compound & system & method & remark & result \\
\hline
β-MoSi2 & fluorine in an interstitial position & r2SCAN meta-GGA & - & r_min(F–Si), charge state q = -1 1.70 Å \\
sinoite (Si2ON2) & fluorine replacing oxygen & HSE06 hybrid DFT & this charge state isn't settled & r_min(F–Si), charge state q = -2 1.78 Å; magnitude of the F displacement from its lattice site for defect charge -2 1.57 Å \\